Simulation summary

PBEsol ΔSCF on r2SCAN+rVV10 geometries run on (101) surface of α-cristobalite SiO2 with a single-silanol density of 4.9 nm⁻², C atom (in C3H9AlNO; bonded to H, O and 2 C) of the adsorbed product of the step O-AlMe(OiPr)* + NH3 → O-Al(NH2)(OiPr)* + CH4 (earlier: AlMe2(OiPr) monomer binds at O-H and loses Me as CH4), surface coverage 0.61 nm⁻² (remark: its lab check passed, but had no case like this; the product may have lower forms) finished: E_B(C 1s) (adsorbate-free surface E_vac = 0, calibrated to one experimental line) = 291.98 eV